HSE gives InAl5As3P3 (No. 156) (-0.75% [11-20] uniaxial strain) a mean transverse strain of 0.186 %.

HSE gives YbFe2Ge2 (No. 139) (magnetic ordering: ferromagnetic) a volume of 18 Å³/atom.

DFT-LDA predicts that Mn2RuGa3 (No. 123) has a density of states within about 0.4 eV of the Fermi level of 0.796 states/eV per atom and a largest spin moment on one atom of 2.643 μB.

SevenNet-0 (machine-learned potential) predicts that CuGaS2 (F-43m) has a shear modulus (Hill average) of 20.34 GPa, a Young's modulus (Hill average) of 55.13 GPa, a highest zone-centre vibration of the computed cell of 303.7 cm⁻¹, an energy relative to the P-4m2 order of 74.62 meV/atom, a Poisson's ratio (Hill average) of 0.355 and a longitudinal speed of sound in a polycrystal of 4.638 km/s.

GGA-PBEsol gives LiCuAlGaSe4 (No. 40) a hole mass (harmonic mean over directions) of 0.269 m_e and an energy relative to the I-4 order of 1.495 meV/atom.

HISS gives HfZrNi4 (P-3m1) a computed band gap of 0.0 eV.

rev-vdW-DF2 predicts that BiVSe4 (C2/m) has a density of 6.612 g/cm³, a mean distance to the nearest neighbour of 2.571 Å, a lattice constant a of 12.90 Å, a lattice constant b of 3.664 Å, a lattice constant c of 7.007 Å and a β of the conventional cell of 119.1 °.

PET-OMat-S (machine-learned potential) predicts that Ti12FeCo3 (No. 12) ((001)-plane biaxial strain: -2%) has an energy relative to the unstrained cell of 7.821 meV/atom and a mean in-plane stress, positive in tension of -4.231 GPa.

r²SCAN gives Ag2CdSiSTe3 (No. 8) a volume of 29 Å³/atom.

AM05 gives LaCrC2 (No. 38) (parallel spins) a net magnetic moment of 0.3 μB/atom.

MACE-MPA-0 (machine-learned potential) predicts that CoIn2S4 (I-4) has a formation energy of -0.4 eV/atom.

HSE gives InAl3PAs3 (No. 25) a computed smallest direct gap of 1.989 eV.